First-principles data

- Co5Se8 [F-43m, No. 216]: PBEsol (remark: without LO-TO splitting) highest Γ-point phonon frequency 297 cm⁻¹
- Y5Ir4Ni [P4/mmm]: SevenNet-0 (machine-learned potential) (remark: without LO-TO splitting) highest Γ-point phonon frequency 199 cm⁻¹
- CaPdIn2 [Cmcm]: MACE-MPA-0 (machine-learned potential) (remark: without LO-TO splitting) highest Γ-point phonon frequency 160 cm⁻¹
- NbRh5In4 [P4/mmm, No. 123]: MACE-MPA-0 (machine-learned potential) (remark: without LO-TO splitting) highest Γ-point phonon frequency 176 cm⁻¹